First-principles data

compound; symmetry; system; theory; computed minimum direct band gap [eV]
RbKCl2(110) surface; Fm-3m, cubic; 8.1 Å film; HSE06; 5.325